compound, space group, system, functional, remark, result, experimental value
TaMo2S3Se3, Cm, -, N12, -, density of states within about 0.2 eV of the Fermi level 0.377 states/eV per atom, -
NaClF, I4/mmm, -, DFT (PBEsol), -, volume 17.0 Å³/atom, -
Mn4CuC2As, P-6m2, -, DFT (PBEsol), -, net moment 0.98 μB/atom, -
Pt3Au2Ga2, R-3m, -, r2SCAN meta-GGA, -, energy of formation -0.34 eV/atom, -
Mg4Pt2Ag, R-3m, -0.8% biaxial strain in the (0001) plane, DFT (PBEsol), -, theoretical band gap 0.00 eV, -
In3AlN2P2, Pmm2, -, PET-OMAD-S (machine-learned potential), -, volume 18.6 Å³/atom, -
ZrCoSi3, Cmmm, -, PET-OMat-S (machine-learned potential), -, bulk modulus 145 GPa, -
MgCo2B2, I4/mmm, -, MACE-MPA-0 (machine-learned potential), -, volume 9.7 Å³/atom, -
FeTl5Cd, Ama2, -, SevenNet-l3i5 (machine-learned potential), doubtful: it relaxed to a cell whose proportions differ from the given one's by over 8%, shear modulus (Hill average) 3.54 GPa; Young's modulus (Hill average) 10.11 GPa; Poisson's ratio (Hill average) 0.428; longitudinal speed of sound in a polycrystal 1.652 km/s; transverse speed of sound in a polycrystal 0.587 km/s; elastic Debye temperature 65.83 K, -
Mg3CdHf4Pt6, Pm, -, r2SCAN meta-GGA, -, volume 18.7 Å³/atom, -
BaPt2P, I4_1/amd, (110)-plane biaxial strain: +3%, HSE06 hybrid DFT, -, theoretical band gap 0.00 eV, -
PtAl4Ga, P4/mmm, -, PET-OMat-S (machine-learned potential), -, volume 18.0 Å³/atom, -
LaF3 (lanthanum fluoride), Pmmn, -, HSE06 hybrid DFT, -, theoretical band gap 9.25 eV, LaF3 (P-3c1): band gap = 10.0 eV (approximate value)
MnFe2PdNi2, P4mm, -, HSEsol, doubtful: it relaxed to a cell whose proportions differ from the given one's by over 8%, density of states within about 0.2 eV of the Fermi level 0.334 states/eV per atom; spin polarisation near the Fermi level -36.57 %; largest spin moment on one atom 4.223 μB, -
CoPt2, Immm, collinear uudd ordering, DFT (PBEsol), doubtful, energy relative to the parallel start 128.1 meV per Co atom, -
Ba2CaSe3, P-3m1, -, SevenNet-0+D3(BJ) (machine-learned potential), -, energy of formation -2.10 eV/atom, -